ScRu6P4 (P-6m2) by r2SCAN meta-GGA => ρ(300 K) 47.8 uOhm cm